Computed values

PdTe2 [P-3m1], (10-10) surface, 10.6 Å film by PBE (remark: doubtful) → mean density of states in a window of roughly ±0.2 eV centred on EF 0.312 states/eV per atom
nisbite (nickel diantimonide), (010) slab, 6.4 Å thick by LDA → mean density of states in a window of roughly ±0.2 eV centred on EF 0.899 states/eV per atom
hexagonal LaPtIn [P-62m] by r2SCAN → mean density of states in a window of roughly ±0.2 eV centred on EF 0.741 states/eV per atom
rhombohedral TiNbCN [R3m] by PBE → mean density of states in a window of roughly ±0.2 eV centred on EF 0.337 states/eV per atom, ⟨vF⟩ 6.475 10⁵ m/s
Co [Fm-3m], (111) surface, 10.2 Å film by PBE → mean density of states in a window of roughly ±0.2 eV centred on EF 1.123 states/eV per atom, DOS spin polarization near EF -72.71 %, largest local spin magnetic moment μ_spin 1.795 μB
CoAgAs2 [P-3m1], (11-20) surface, 5.7 Å film by LDA → mean density of states in a window of roughly ±0.2 eV centred on EF 0.850 states/eV per atom
tetragonal FeCu(110) surface [P4/mmm], 8.7 Å thick by RPBE → mean density of states in a window of roughly ±0.2 eV centred on EF 0.850 states/eV per atom, DOS spin polarization near EF -60.37 %, largest local spin magnetic moment μ_spin 2.842 μB
Cu3Sn [P63/mmc], (0001) surface, 6.3 Å film by BLYP (remark: doubtful: the k-mesh, or the interpolation on it, may be too coarse) → mean density of states in a window of roughly ±0.2 eV centred on EF 0.392 states/eV per atom
cubic palladium diselenide(001) surface [Pa-3], 12.5 Å thick by PBE → mean density of states in a window of roughly ±0.2 eV centred on EF 0.453 states/eV per atom
B2 nickel monoaluminide [Pm-3m] by PBE → mean density of states in a window of roughly ±0.2 eV centred on EF 0.415 states/eV per atom, ⟨vF⟩ 6.978 10⁵ m/s
orthorhombic ordered W0.75Mo0.25 [Cmmm] by PBEsol → mean density of states in a window of roughly ±0.2 eV centred on EF 0.498 states/eV per atom
FeB-type YNi by revPBE → mean density of states in a window of roughly ±0.2 eV centred on EF 0.750 states/eV per atom
alpha-gadolinium by r2SCAN (remark: doubtful) → mean density of states in a window of roughly ±0.2 eV centred on EF 0.592 states/eV per atom, DOS spin polarization near EF 12.25 %
hexagonal HgSn3(0001) surface [P6_3/mmc], 8.2 Å thick by r2SCAN (remark: doubtful) → mean density of states in a window of roughly ±0.2 eV centred on EF 0.519 states/eV per atom
WMoSi4, (100) film, about 8 Å thick ({001} on the underlying tetragonal axes), with Al for the outermost Si by PBEsol → mean density of states in a window of roughly ±0.2 eV centred on EF 0.720 states/eV per atom
rhombohedral HfNbCN(11-20) surface [R3m], 4.8 Å thick by r2SCAN → mean density of states in a window of roughly ±0.2 eV centred on EF 0.403 states/eV per atom